First-principles data

Within WC, Cd<sub>3</sub>ZnS<sub>2</sub>TeSe [Pm] (periodic 2/2 multilayer) is found to have a heat of formation of -0.53 eV/atom.
Within DFT-LDA, La<sub>2</sub>CF [R-3m] is found to have a D(E) averaged from about 0.4 eV below to about 0.4 eV above E<sub>F</sub> of 0.340 states/eV per atom.
Within Stillinger-Weber (force field), Cd<sub>2</sub>Zn<sub>2</sub>TeSe<sub>2</sub>S [R3m] (periodic 1/1 multilayer) is found to have a C<sub>44</sub> of 28.82 GPa.
Within DFT-LDA, Mg2Zn2SSeTe2 [P4mm] (superlattice period 1 + 1) is found to have a D(E) averaged from about 0.4 eV below to about 0.4 eV above E<sub>F</sub> of 0.137 states/eV per atom.
Within GW (G₀W₀@PBE), sodium lithium aluminum sulfide (NaLiAl<sub>2</sub>S<sub>4</sub>) [P3m1] (periodic 1/1 multilayer) is found to have a theoretical band gap of 1.86 eV.
Within PET-MAD-S 1.6 (machine-learned potential), CdMgZn<sub>2</sub>Se<sub>2</sub>S<sub>2</sub> [Cmm2] (periodic 1/1 multilayer) is found to have a Debye characteristic temperature from elastic data of 271.9 K.
Within GGA-PBEsol, lead cadmium telluride (Pb<sub>3</sub>CdTe<sub>4</sub>) [C2/m] is found to have a theoretical band gap of 0.25 eV.
Within PBE+D3(BJ), an isolated sheet of tungsten disulfide (WS<sub>2</sub>) is found to have a theoretical band gap of 1.92 eV.
ordered Zr<sub>0.5</sub>Ti<sub>0.5</sub> [P-3m1] (periodic 2/2 multilayer) was studied in GGA-PBEsol, where its D(E) averaged from about 0.4 eV below to about 0.4 eV above E<sub>F</sub> equals 1.197 states/eV per atom, its Drude plasma energy ħω_p averaged over directions equals 3.314 eV, its in-plane Drude plasma frequency equals 3.555 eV, its intraband plasma frequency ω<sub>p</sub> (E ∥ c) equals 2.771 eV, its (ρλ)_avg over directions equals 15.95 10⁻¹⁶ Ω m² and its ρλ perpendicular to the c-axis equals 14.32 10⁻¹⁶ Ω m².
AlGaN2 [P-4m2] (2 + 2 superlattice) was studied in PBEsol+D3(BJ), where its theoretical band gap equals 2.83 eV.
the Ir-Ni-Cu compound IrNi<sub>2</sub>Cu<sub>3</sub> [P3m1] was studied in GGA-PBE, where its heat of formation equals 0.08 eV/atom.
Within DFT-LDA, the Ti-Co-Pt-Al compound TiCoPtAl [Pmmm] (remark: doubtful: the average over energy may be far from the value at the Fermi level itself, and can even change the other way) is found to have a D(E) averaged from about 0.4 eV below to about 0.4 eV above E<sub>F</sub> of 1.010 states/eV per atom.
nickel monocarbide (NiC) [Cmcm] was studied in GGA-PBEsol, where its volume equals 8.0 A^3/atom.
A sheet of GeSb2S4 (two layers, parallel, S over Ge) was studied in rev-vdW-DF2, where its cell length a equals 3.846 Å, its average nearest-neighbor distance equals 2.657 Å, its z<sub>max</sub> − z<sub>min</sub> of the atomic positions equals 23.02 Å and its interlayer separation d (center to center) equals 12.98 Å.
Within r2SCAN meta-GGA, ZnSnSbAs [P-4] (2 + 2 superlattice) is found to have a volume of 28.4 A^3/atom.
An isolated sheet of MoSeTe was studied in revTPSS, where its theoretical lowest direct bandgap equals 1.398 eV.
An isolated sheet of WSeTe (bilayer, parallel stacking, Te above a hollow site) was studied in rVV10 (remark: doubtful), where its IP equals 5.43 eV.
Within PBE+D3(BJ), a sheet of InGaSe2 (two layers, turned 180°, Se over a hollow) (remark: doubtful) is found to have an IP of 5.72 eV.
the Au-Cu compound AuCu<sub>2</sub> [P-3m1] was studied in PET-OMat-S (machine-learned potential), where its volume equals 14.2 A^3/atom.
Cs2WBr3Cl3 [R-3m] (2 + 2 superlattice) was studied in GGA-PBEsol (remark: doubtful), where its D(E) averaged from about 0.4 eV below to about 0.4 eV above E<sub>F</sub> equals 0.777 states/eV per atom.
An isolated sheet of NbSeTe (bilayer, parallel stacking, Se above a hollow site) was studied in PBE+D3(BJ), where its cell length a equals 3.523 Å, its average nearest-neighbor distance equals 2.658 Å, its z<sub>max</sub> − z<sub>min</sub> of the atomic positions equals 10.03 Å and its interlayer separation d (center to center) equals 6.510 Å.
Ge2SiCAs4O2 [P1] (2 + 2 superlattice) was studied in HSE06@PBE, where its theoretical band gap equals 1.12 eV.
An isolated sheet of SnSSe (bilayer, 0° twist, Se atop S) was studied in r²SCAN+D3(BJ), where its interlayer binding energy E<sub>b</sub> of the two sheets equals 0.168 J/m2.
Within PBE+D3(BJ), a sheet of CoO2 (two layers, parallel, O over O) is found to have a magnetic moment of 0.33 μB per atom.
Within RPBE, the Mn-Fe-Co compound MnFe<sub>2</sub>Co [P-6m2] (remark: doubtful) is found to have a magnetic moment of 0.76 μB per atom.
Within DFT-LDA, nickel gallium germanide (Ni<sub>6</sub>GaGe) [P4/mmm] (periodic 1/1 multilayer) is found to have a magnetic moment of 0.01 μB per atom.
Within PBE+D3(BJ), Sn<sub>2</sub>Ge<sub>2</sub>S<sub>4</sub>Se<sub>3</sub>Te [P3m1] (periodic 4/4 multilayer) is found to have a heat of formation of -0.29 eV/atom.
HfVO4 [Cmmm] (1 + 1 superlattice) was studied in GGA-PBEsol, where its magnetic moment equals 0.17 μB per atom.
An isolated sheet of gallium selenide (GaSe) (bilayer, one layer rotated by 180°, Se at the hollow site) was studied in PBE+D3(BJ), where its interlayer binding energy E<sub>b</sub> of the two sheets equals 0.296 J/m2.
ordered Zr<sub>0.5</sub>Ti<sub>0.5</sub>Si [Pmc2<sub>1</sub>] (periodic 4/4 multilayer) was studied in PET-OMat-S (machine-learned potential), where its K<sub>0</sub> equals 139 GPa.
Ga<sub>4</sub>PAsBiSb [Cm] (periodic 2/2 multilayer) was studied in r2SCAN meta-GGA, where its mean Sb–neighbor distance (4 nearest neighbors) equals 2.609 Å and its mean Bi–neighbor distance (4 nearest neighbors) equals 2.668 Å.
α-zirconium [P6<sub>3</sub>/mmc] was studied in GGA-PBE, where its ρ<sub>0λ</sub> along c equals 10.39 10⁻¹⁶ Ω m².